| crystal | system | method | remark | result |
|---|---|---|---|---|
| oxygen vacancy (V_O) in the vicinity of the SiO2/Si(001) interface | z = 3.1 Å into a-SiO2 (z = 0 at interface 2), bonding neighbors: 2 Si | TASK | one site in one model; one charge is only metastable; its rebonding leaves an atom further out short of a bond; the defect moves or rebonds away from this site; the same calculation in HSE06 missed its lab check | transition level above valence band of Si (0/-1) 2.69 eV; transition level above valence band of Si (0/-2) 2.52 eV; transition level above valence band of Si (-1/-2) 2.36 eV |
| single Si vacancy in the near-interface region of Si4O5N2 on (001)-oriented Si | 3.4 Å into the Si from interface 1, at a site bonded to 4 Si | HSE06 hybrid DFT | one site in one model; one charge is only metastable; the defect moves or rebonds away from this site; a nearby site is lower; a lower state of another sort isn't counted; not converged with the cell's size; this method missed its lab check | transition level above valence band of Si (-2/-3) 1.37 eV; transition level below conduction band of Si (-2/-3) -0.24 eV; transition level above valence band of amorphous Si4O5N2 (-2/-3) 3.87 eV; transition level below conduction band of amorphous Si4O5N2 (-2/-3) 2.13 eV |